Formula; Case; Functional; Remark; min E_seg vs. substitutional solute in bulk Cu (E_seg < 0: segregation favored) [eV]
Pd segregated at the Σ3 (111)[1-10] symmetric tilt grain boundary in fcc Cu; one solute atom per 0.66 nm²; r²SCAN; this method missed its lab check; 0.01